film of dititanium oxide (01$\bar{1}$1) [P$\bar{3}$m1] on tricalcium tungstate (001) [P2$_{1}$/c]
functional: r²SCAN+rVV10
minimum atom–atom distance between film and substrate: 1.84 Å
interface dipole potential: 0.590 eV

film of platinum ditelluride (0001) [P$\bar{3}$m1] on neodymium niobate (010) [C2/c]
functional: r²SCAN+rVV10
minimum atom–atom distance between film and substrate: 3.04 Å
interface dipole potential: -0.214 eV

I4/mcm Mo2B(001) on F-43m GaP(100)
functional: r²SCAN+rVV10
minimum atom–atom distance between film and substrate: 2.42 Å
interface dipole potential: -1.04 eV

Fm-3m TiN(100) on Pnnm OsP2(010), fit 2
functional: r²SCAN+rVV10
minimum atom–atom distance between film and substrate: 2.55 Å
interface dipole potential: -2.08 eV

Fm-3m TiN(100) on Cmcm CaPtO3(001), fit 2
functional: r²SCAN+rVV10
minimum atom–atom distance between film and substrate: 1.75 Å

Fm-3m ThN(111) on C2/m Lu2Si2O7(110), fit 2
functional: r²SCAN+rVV10
minimum atom–atom distance between film and substrate: 2.27 Å
interface dipole potential: 0.354 eV

film of AuSn$_{4}$ (001) [Ccce] on bismuth oxyselenide (112) [I4/mmm]
functional: r²SCAN+rVV10
minimum atom–atom distance between film and substrate: 2.19 Å
interface dipole potential: 0.649 eV

film of platinum (100) [Fm$\bar{3}$m] on platinum dioxide (110) [Pnnm]
functional: r²SCAN+rVV10
minimum atom–atom distance between film and substrate: 1.98 Å
interface dipole potential: -1.35 eV

film of iridium monosilicide (010) [Pnma] on silica (10$\bar{1}$0) [P3$_{2}$21], coincidence cell 2
functional: r²SCAN+rVV10
minimum atom–atom distance between film and substrate: 1.64 Å

Fd-3m NdPt2(111) on P-3m1 CaZn2As2(0001)
functional: r²SCAN+rVV10
minimum atom–atom distance between film and substrate: 2.43 Å
interface dipole potential: -0.189 eV

film of tungsten (111) [Pm$\bar{3}$n] on indium monoselenide (0001) [R3m]
functional: r²SCAN+rVV10
minimum atom–atom distance between film and substrate: 2.55 Å
interface dipole potential: -0.729 eV

film of SrAg$_{5}$ (10$\bar{1}$0) [P6/mmm] on zinc gallium selenide (100) [I$\bar{4}$]
functional: r²SCAN+rVV10
minimum atom–atom distance between film and substrate: 2.60 Å
interface dipole potential: -2.17 eV

film of copper (110) [Fm$\bar{3}$m] on platinum diarsenide (110) [Pa$\bar{3}$], coincidence cell 2
functional: r²SCAN+rVV10
minimum atom–atom distance between film and substrate: 2.29 Å
interface dipole potential: -0.361 eV

film of NbRu (110) [P4/mmm] on SrMg$_{2}$As$_{2}$ (10$\bar{1}$1) [P$\bar{3}$m1]
functional: r²SCAN+rVV10
minimum atom–atom distance between film and substrate: 2.54 Å
interface dipole potential: 1.80 eV

Pnma Co2Si(101) on P63/mmc SrCuAs(11-20)
functional: r²SCAN+rVV10
minimum atom–atom distance between film and substrate: 2.26 Å
interface dipole potential: 1.73 eV

film of molybdenum disilicide (001) [I4/mmm] on silver gallium sulfide (110) [I$\bar{4}$2d]
functional: r²SCAN+rVV10
minimum atom–atom distance between film and substrate: 2.20 Å
interface dipole potential: -0.327 eV